* bare AlN(10-10) surface, surface N atom (bonded to 3 Al, and to C of the adsorbate; level with the adsorbate-free surface's top heavy atom) beside reacted W(CO)6 (split into C6O5W (on Al and N) and O (on Al)), coverage 1.08 per nm²: r2SCAN+rVV10 (remark: other products may be lower) shortest bond length N-Al 1.91 Å, longest bond length N-Al 1.98 Å, bond length N-C (to the adsorbate) 1.40 Å